DFT results

Compound; Case; Theory; Result
random zinc-blende Cd0.75Zn0.25Te alloy; -; r²SCAN; "mean Bader charge of Cd 0.61 e; mean Bader charge of Zn 0.62 e; mean Bader charge of Te -0.62 e"
Cd-substituted Pbca ZrO2 (antipolar orthorhombic), Cd/(all cations) = 6.25%, compensating O vacancy site fraction = 3.12%; fully relaxed, single Zr30Cd2O62 SQS; r2SCAN+rVV10; "mean Bader charge of Cd 1.32 e; mean Bader charge of Zr 2.68 e; mean Bader charge of O -1.34 e"
antipolar orthorhombic (Pbca) HfO2 with Cd on 3.12% of the cation sites and compensating vacancies on 1.56% of the O sites; stress-free, one quasi-random Hf31CdO63 cell; r2SCAN+rVV10; "mean Bader charge of Cd 1.32 e; mean Bader charge of Hf 2.73 e; mean Bader charge of O -1.36 e"